{"formula": "In₂S₃ monolayer (α-In₂Se₃ prototype)", "case": "-2% equibiaxial strain, relaxation seeded with a polar structure, top/bottom metal coordination 6/4", "xc": "HSE06 on r2SCAN+rVV10 geometries", "remark": "not checked against measurements; another form is lower than the polar one", "out-of-plane 2D polarization (positive upward) [pC/m]": -15.28, "electrostatic potential step (vacuum above minus below) [V]": -1.726}
{"formula": "a CuInP2S6-type monolayer of CuInP2S6", "case": "at -2% biaxial strain, relaxed from a polar start, dipole pointing up", "xc": "PBEsol in Quantum ESPRESSO on VASP's geometries", "remark": "not checked against measurements", "out-of-plane 2D polarization (positive upward) [pC/m]": 3.600}